crystal & space group & case & functional & result \\
\hline
wurtzite SiC & - & uniaxial [11-20] strain of -1.5%, laterally clamped & PBEsol & wavenumber of the lowest-lying optical phonon at the Brillouin zone centre (negative if imaginary) 251.6 cm^-1 \\
Si2N2O & Cmc21 & -2% uniaxial strain along [100] & PET-OMat-S (machine-learned potential) & wavenumber of the lowest-lying optical phonon at the Brillouin zone centre (negative if imaginary) 159.3 cm^-1 \\
tetragonal CdHgSe2 & P-4m2 & - & PBE & wavenumber of the lowest-lying optical phonon at the Brillouin zone centre (negative if imaginary) 21.29 cm^-1 \\
orthorhombic MgZnO2 & Cmmm & - & PBE & wavenumber of the lowest-lying optical phonon at the Brillouin zone centre (negative if imaginary) 71.78 cm^-1 \\
orthorhombic Ti2Hf3Nb2C7 & Imm2 & - & MACE-MPA-0 (machine-learned potential) & wavenumber of the lowest-lying optical phonon at the Brillouin zone centre (negative if imaginary) 99.87 cm^-1 \\
VS2 & - & sheet & revPBE & wavenumber of the lowest-lying optical phonon at the Brillouin zone centre (negative if imaginary) 199.2 cm^-1 \\
wurtzite AlP & P6_3mc & - & GFN1-xTB (tight binding) & wavenumber of the lowest-lying optical phonon at the Brillouin zone centre (negative if imaginary) 94.18 cm^-1 \\
cubic Al4P3N & P-43m & - & PBE & wavenumber of the lowest-lying optical phonon at the Brillouin zone centre (negative if imaginary) 154.6 cm^-1 \\
hexagonal MnSb & - & - & PET-OMat-S (machine-learned potential) & wavenumber of the lowest-lying optical phonon at the Brillouin zone centre (negative if imaginary) 113.0 cm^-1 \\
rhombohedral LuIn2GaO6 & R3 & - & PBE & wavenumber of the lowest-lying optical phonon at the Brillouin zone centre (negative if imaginary) 114.5 cm^-1 \\
orthorhombic ScCuOS & Pmm2 & - & MACE-MPA-0 (machine-learned potential) & wavenumber of the lowest-lying optical phonon at the Brillouin zone centre (negative if imaginary) 103.0 cm^-1 \\
cubic Ta4GeC3 & P-43m & +1.5% [001] uniaxial strain & LDA & wavenumber of the lowest-lying optical phonon at the Brillouin zone centre (negative if imaginary) 96.01 cm^-1 \\
HfZrO4 & - & sheet, +2% uniaxial strain in its plane, at right angles to a shortest lattice vector, other dimensions held & PBEsol & wavenumber of the lowest-lying optical phonon at the Brillouin zone centre (negative if imaginary) 75.47 cm^-1 \\
Al5C3N & P63/mmc & +1% uniaxial strain along [0001] & PBEsol & wavenumber of the lowest-lying optical phonon at the Brillouin zone centre (negative if imaginary) 85.94 cm^-1; average high-frequency dielectric constant 7.286; static refractive index n(0) averaged over directions 2.699; n_e − n_o 0.176 \\
Pt4GeSi3 & Pmc21 & - & PET-OMAD-S (machine-learned potential) & wavenumber of the lowest-lying optical phonon at the Brillouin zone centre (negative if imaginary) 13.82 cm^-1 \\
CsCu2I3 & Cmcm & - & PET-OMat-S (machine-learned potential) & wavenumber of the lowest-lying optical phonon at the Brillouin zone centre (negative if imaginary) -38.19 cm^-1 \\